Calculated properties

We ran CHGNet 0.3.0 (machine-learned potential) on VGaO3 in R-3, No. 148 (at the lattice parameters of VAlO3) and found that its lowest optical phonon at the zone centre (negative if imaginary) is 153.1 cm⁻¹.